Simulation summary

1. (Mg, Ti)-codoped w-AlN with Mg on 16.7% and Ti on 16.7% of cation sites, -3% biaxially strained (0001) film, disorder represented by a single Al$_{32}$Mg$_{8}$Ti$_{8}$N$_{48}$ SQS, concerted polarization flip through the flat-layered hexagonal structure: LDA (remark: not checked against measurements) switching barrier 465.2 meV per formula unit, energy of the reversed state relative to the start, with the dopants left in place -1.0 meV per formula unit, spontaneous polarization (half the charge switched along c) 141.8 μC/cm²
2. polar orthorhombic (Pca21) HfO2 with Sr on 3.12% of the cation sites and compensating vacancies on 1.56% of the O sites, (001) film at +2% biaxial strain, one quasi-random Hf31SrO63 cell, lowest unconstrained path found for polarization reversal in 32 formula units: LDA (remark: not checked against measurements; the path passes a structure below both polar states; its saddle is one of uniform reversal) switching barrier 25.4 meV per formula unit
3. polar orthorhombic (Pca21) Hf0.5Zr0.5O2 with Y on 12.5% of the cation sites and compensating vacancies on 3.12% of the O sites, (001) film at 0% biaxial strain, one quasi-random Hf14Zr14Y4O62 cell, lowest unconstrained path found for polarization reversal in 32 formula units: HSE06 on r2SCAN+rVV10 geometries (remark: not checked against measurements) switching barrier 59.7 meV per formula unit
4. ZrO$_{2}$ (polar orthorhombic, No. 29) doped with La and Nb on 6.25% and 6.25% of the cation sites respectively, biaxially strained (0%) (001) film, single Zr$_{28}$La$_{2}$Nb$_{2}$O$_{64}$ SQS, coherent polarization reversal, O-crossing path through Pbcm (cation planes traversed): r²SCAN (remark: not checked against measurements) switching barrier 134.0 meV per formula unit, energy of the reversed state relative to the start, with the dopants left in place 1.3 meV per formula unit, spontaneous polarization (half the charge switched along c) 69.7 μC/cm²